First-principles data

Compound & Space group & System & Theory & Remark & Energy above its best site in the terrace's middle [eV] \\
\hline
RuAl & Pm-3m & adsorbed atomic F on the (110) surface, unreconstructed, with the step along [1-11], on the vicinal (5 4 -1) surface with terraces 10.9 Å wide, one F per 10.3 Å of step, with F in the terrace's middle, bonded to 1 Ru of the terrace & GGA-PBEsol & not checked against measurements; on a coarse k-mesh; may be a saddle & 0.63 \\